Computed values

Task: estimate the r2SCAN+rVV10 result for ordered Na2W0.5Mo1.5O7 in Cmc21, no. 36.
Answer: formation energy from the elements -2.25 eV/atom